First-principles data

crystal; system; method; remark; log10(k1/s⁻¹), forward step, T = 200 °C; log10(k1/s⁻¹), forward step, T = 300 °C; log10(k1/s⁻¹), forward step, T = 400 °C
reaction Ru(CH2CHCHCH2)(PhEt)* → Ru(cyclo[C(CHCH3)CHCHCHCHCH])(CH2CHCHCH2)* + H* on Ru(10-11); PhEt: ethylbenzene; harmonic transition-state theory on RPBE//rev-vdW-DF2; an adsorbate's ring lies on the surface, and has nearly left its metal; 4.8; 6.1; 7.1
reaction Ir(MeCp)(chd)* → Ir(cyclo[C(CH2)CHCHCHCH])(chd)* + H* on Ir(211); chd: 1,3-cyclohexadiene; harmonic transition-state theory on optB88-vdW//rev-vdW-DF2; "the same calculation in rev-vdW-DF2 missed its lab check on barriers; an adsorbate's ring lies on the surface, and has nearly left its metal"; -1.9; 0.8; 2.6